According to v2-sregTM, the nickel gallium phosphide Ni5GaP (P4/mmm) (ε_biax = +2% in the (100) plane) has a density of states within about 0.2 eV of the Fermi energy of 0.196 states/eV per atom.

According to PBEsol, Pt2PdFe9 intermetallic (P4/mmm) has a density of 11.18 g/cm3, a mean nearest-neighbor separation of 2.592 Å, an a-axis lattice constant of 3.672 Å, a length of lattice vector c of 11.01 Å and a mean Pt-site bond distance (CN = 8) of 2.597 Å.

At the PBEsol level, Ti3Mo2Cu intermetallic (P-3m1) (same cell size and shape as Ti3Ni2Cu) shows a density of states within about 0.2 eV of the Fermi energy of 0.823 states/eV per atom.

According to v2-sregTM, HfTiPt3Ni3 intermetallic (Fmmm) (at p = 6 GPa) has a theoretical E_g of 0.00 eV.

At the r2SCAN level, the titanium niobium vanadium nitride TiNbV2N4 (P4/mmm) (remark: doubtful: a missing or small moment may come from starting with too little spin, or none) shows a density of 6.546 g/cm3, a mean nearest-neighbor separation of 2.082 Å, an a-axis lattice constant of 2.995 Å, a length of lattice vector c of 8.448 Å and a mean Ti-site bond distance (CN = 6) of 2.102 Å.

At the HSE06 level, Cs6Hg4KP4Rb (Cm) shows a conduction-band effective mass of 0.95 m₀.

At the PET-MAD-S 1.6 (machine-learned potential) level, Ge2SSnTe2 (P-3m1) (at p = 1 GPa) shows an average volume per atom of 25.5 Å³ per atom.

At the GLLB-SC level, CdSeSnTe (P63mc) (same cell size and shape as SnZnSeTe) shows a conduction-band effective mass of 0.29 m₀.

According to PBEsol, MgTe (Fm-3m) has a median optical transition energy of 4.201 eV.

At the r2SCAN+rVV10 level, CoAu5 intermetallic (P4/mmm) shows an average volume per atom of 16.4 Å³ per atom.

At the WC level, the barium lanthanum titanium nitride BaLaTi2N5 (P4/mmm) (+1.5% [001] uniaxial strain) shows a density of states within about 0.2 eV of the Fermi energy of 0.601 states/eV per atom, a total energy per atom referenced to zero strain of 1.591 meV atom⁻¹ and a uniaxial stress (tension positive) of 2.739 GPa.

According to WC, the yttrium manganese copper antimonide YMnCuSb2 (I-4m2) (remark: not the ground state) has a formation enthalpy of -0.28 eV/atom.

At the r2SCAN level, W2HfS5Te (P3m1) shows a theoretical E_g of 0.00 eV.

According to MACE-MPA-0 (machine-learned potential), MnFeCo4Ga2 intermetallic (R-3m) (50% unlike-species pairs, R-3m ordering) has a Θ_D (elastic) of 471.7 K.

At the PBEsol level, CoNi2Ga (P4/mmm) (-3% biaxial strain in the (001) plane, other dimensions held) (remark: without LO-TO splitting) shows a highest Γ-point phonon frequency of 328 cm⁻¹.

At the PBEsol level, the lithium manganese chloride Li2MnCl4 (I-42m) (↑↑ spin arrangement) shows an a-axis lattice constant of 5.538 Å, a length of lattice vector c of 10.67 Å, a density of 2.138 g/cm3 and a mean nearest-neighbor separation of 2.339 Å.

At the PBEsol level, Sn3PtS7Te (R3m) (+3% uniaxial strain along [0001]) (remark: doubtful) shows a conduction-band effective mass of 0.96 m₀.

According to PET-OMat-S (machine-learned potential), Rh3In4 (R-3m) has a C44 of 46.13 GPa, a ν_H of 0.319, a longitudinal acoustic velocity (polycrystalline average) of 4.334 km/s, a polycrystalline transverse sound velocity of 2.236 km/s and a Θ_D (elastic) of 280.0 K.

At the rev-vdW-DF2 level, C2F4 (perfluoroethylene) (P21/c) shows an average volume per atom of 12.2 Å³ per atom.

According to HLE16, Ba2Cu4S5SeSn2Te2 (P1) has a conduction-band effective mass of 1.82 m₀.

At the rSCAN level, Mg2TiO4 (dimagnesium titanate) (Imma) (ε_biax = -2.4% in the (010) plane) shows a theoretical E_g of 3.79 eV.

At the PBEsol level, BCo6Sn2 (P-62m) shows a density of states within about 0.2 eV of the Fermi energy of 1.303 states/eV per atom, a spin polarization around the Fermi energy of -64.25 % and a maximum site-projected spin moment of 1.115 μ_B.

At the vdW-DF-cx level, BiPSSr4 (I4mm) shows an average volume per atom of 34.5 Å³ per atom.

At the PET-OMat-S (machine-learned potential) level, Nb6Mo5Pt (Immm) shows a minimum optical phonon frequency ω_min at the Γ point (imaginary modes negative) of 105.9 cm⁻¹.